Simulation summary

| crystal | symmetry | theory | states at the Fermi level [per eV per atom] |
|---|---|---|---|
| TiTaFeRu | P4mm | r²SCAN | 0.55 |